Calculated properties

According to r2SCAN+rVV10, a free-standing Hf0.5Zr0.5O2 slab (parent phase: tetragonal P42/nmc, orientation: (110), cation layers: 4) (indexed on a 3.6 × 3.6 × 5.2 Å cell, Hf and Zr in alternate planes, in-plane lattice relaxed, with areas as cut, bare, held to its symmetry) (remark: not checked against measurements; keeps its phase only while its symmetry is held; the k-mesh can miss a band edge) has a mean IE of the two faces of 7.63 eV, an electron affinity E_vac − EC (avg. of both sides) of 4.13 eV and a computed energy gap (counting any surface states) of 3.50 eV.
According to one-shot HSE06 on r2SCAN+rVV10 orbitals and geometries, a free-standing (110) film of 8 cation layers cut from monoclinic (P21/c) HfO2 (with 3 × (O added as a peroxide) on each face per 38 Å² cell) (remark: this method missed its lab check; the k-mesh can miss a band edge) has a depth of the bulk valence band maximum below the average of the two surface vacuum levels of 8.72 eV.